NiPd2RuGe2 (P4_2/nmc), (001) facet, 12.7 Å film by LDA → E_vac − E_F 4.98 eV
anticotunnite Li2O, Cd substituting for Li (3-fold site), 1 in 32 by vdW-DF-cx (remark: doubtful: it includes the strain energy of another functional's geometry) → energy of substitution 4.39 eV